Computed values

Sr2CaMg (space group P4mm), (101) surface, ending in Ca over Sr / r²SCAN / WF 2.83 eV
TbPdIn (space group P-62m), (11-20) surface, ending in Tb over 3 Pd / r²SCAN / WF 3.71 eV
Sc$_{6}$CP$_{2}$Se$_{3}$ (space group #12), (001)-oriented surface, outermost layer half a plane of P, subsurface Sc / r²SCAN / WF 3.86 eV
Nd$_{4}$MgIr (space group #216), (111)-oriented surface, outermost layer half a plane of Nd, subsurface 3 Nd and Mg$_{3}$Ir / r²SCAN / WF 2.77 eV
TaCrSi (space group #189), (11$\bar{2}$0)-oriented surface, outermost layer Cr, subsurface 2 Ta / r²SCAN / WF 4.26 eV
YRh$_{2}$GeSi (space group #107), (103)-oriented surface, outermost layer Rh, subsurface Ge / r²SCAN / WF 4.24 eV
ZnMn2Se4 (space group Fd-3m), (110) surface, ending in ZnMnSe2 over Se / r²SCAN / WF 5.34 eV
Co5Ga3 (space group Cmmm), (001) surface, ending in Co2Ga2 over Co3Ga / r²SCAN / WF 4.72 eV